{"formula": "Ga7AlAs8", "sg": "F-43m", "case": "interstitial N, an ordered alloy", "xc": "DFT (r2SCAN)", "Q_Bader(N), q = +1 [e]": -1.75, "Q_Bader(N), q = -1 [e]": -1.74}